DFT results

Task: estimate the ωB97X-D3(BJ) result for the gas-phase ligand exchange NiCp(NO) + AlH3 → NiH(NO) + AlH2Cp (remark: spin-contaminated).
Answer: Ni-H distance (new bond in the first product) 1.55 Å, Ni-H Mayer bond order (new bond in the first product) 0.97 and Hirshfeld charge on the Ni in the first product 0.20 e

Task: estimate the ωB97X-D3(BJ) result for the gas-phase ligand exchange Ni(Me-amd)2 + BH3 → NiH(Me-amd) + BH2N(C(CH3)(NCH3))(CH3) (Me-amd: N,N'-dimethylacetamidinate).
Answer: Ni-H distance (new bond in the first product) 1.54 Å, Ni-H Mayer bond order (new bond in the first product) 0.98, Hirshfeld charge on the Ni in the first product 0.29 e, B-N distance (new bond in the second product) 1.60 Å, B-N Mayer bond order (new bond in the second product) 1.62 and Hirshfeld charge on the B in the second product 0.03 e